a (110)-oriented Al5CoMn4 surface (P4/mmm) (5.8 Å thick film) was studied in r²SCAN, where its surface energy equals 1.80 J/m2. Within r²SCAN, Ru3CoCr12 (Fm-3) is found to have a density of 8.686 g/cm³, a mean distance to the nearest neighbour of 2.270 Å, a lattice constant a of 9.102 Å, a mean distance from Ru to its 12 nearest neighbours of 2.566 Å and a mean distance from Co to its 12 nearest neighbours of 2.480 Å. A S_N center (next to 3 Hf and 3 Nb) in NbTiHfN3 (P3m1) (site fraction 1/27) was studied in HSE06 (remark: doubtful: the result may have an error that comes from the set-up or the analysis), where its density of states within about 0.4 eV of the Fermi level equals 0.318 states/eV per atom. The (001) surface of Hf2TiO6 (P42/mnm) (18.7 Å film) was studied in r²SCAN, where its electron affinity equals 1.95 eV.